BeTe (F-43m, no. 216) was studied in diffusion Monte Carlo on cohesion (with LDA's fixed nodes), where its E_coh (DMC) equals 3.40 eV per atom. Experimentally, it has a cohesive energy of 661 kJ/mol (heats of formation). Ba2Fe6Cu3As7 (Imm2) was studied in r²SCAN, where its largest atomic magnetic moment equals 2.93 μ_B, its μ0M equals 0.00 T, its abs(P(EF)) equals 0.0 % and its energy of the lowest non-ferromagnetic order relative to the ferromagnetic state equals -211 meV per magnetic atom. Within r²SCAN, Nb6Fe16Al4Si3 (I4/mmm, no. 139) is found to have a heat of formation of -0.18 eV per atom. Within HSE, TeO2F2 (R-3c, no. 167) is found to have a theoretical bandgap of 3.68 eV.